Simulation summary

Compound; Space group; Theory; Calculated band gap [eV]
InC3Te; R-3m; HSE06; 0.08